DFT results

formula; space group; theory; remark; formation energy from the elements [eV per atom]
GaAl4BN6; Cm; DFT (LDA); doubtful: it includes the strain energy of another functional's geometry; -1.5
InGaBAs3; Cm; DFT-HSE06; doubtful: it includes the strain energy of another functional's geometry; -0.1